DFT results

MnZn3S4 (#121) by a learned potential, harmonic, on a structure that the potential relaxed and DFT didn't => lowest zone-center optical phonon frequency (MLIP, imaginary shown as negative) 89 1/cm, ω_max(Γ) (MLIP, no LO-TO splitting) 339 1/cm, lowest vibrational wavenumber among modes that double the unit cell (machine-learned force field, negative when imaginary) 66 1/cm, most negative phonon frequency (MLIP, 0 if no imaginary modes) 0 1/cm, phonon ω_max (MLIP) 359 1/cm, MLIP-predicted mean phonon wavenumber 214 1/cm
SbTeSe4 (#10) by a learned potential, harmonic, on a structure that the potential relaxed and DFT didn't => lowest zone-center optical phonon frequency (MLIP, imaginary shown as negative) 48 1/cm, ω_max(Γ) (MLIP, no LO-TO splitting) 238 1/cm, lowest vibrational wavenumber among modes that double the unit cell (machine-learned force field, negative when imaginary) 21 1/cm, most negative phonon frequency (MLIP, 0 if no imaginary modes) 0 1/cm, phonon ω_max (MLIP) 239 1/cm, MLIP-predicted mean phonon wavenumber 111 1/cm
Al4AsP3 (P-43m) by a learned potential, harmonic, on a structure that the potential relaxed and DFT didn't => lowest zone-center optical phonon frequency (MLIP, imaginary shown as negative) 127 1/cm, ω_max(Γ) (MLIP, no LO-TO splitting) 437 1/cm, lowest vibrational wavenumber among modes that double the unit cell (machine-learned force field, negative when imaginary) 88 1/cm, most negative phonon frequency (MLIP, 0 if no imaginary modes) 0 1/cm, phonon ω_max (MLIP) 498 1/cm, MLIP-predicted mean phonon wavenumber 295 1/cm
TaSc2C2 (#164) by a learned potential, harmonic, on a structure that the potential relaxed and DFT didn't => lowest zone-center optical phonon frequency (MLIP, imaginary shown as negative) 182 1/cm, ω_max(Γ) (MLIP, no LO-TO splitting) 659 1/cm, lowest vibrational wavenumber among modes that double the unit cell (machine-learned force field, negative when imaginary) 42 1/cm, most negative phonon frequency (MLIP, 0 if no imaginary modes) 0 1/cm, phonon ω_max (MLIP) 686 1/cm, MLIP-predicted mean phonon wavenumber 369 1/cm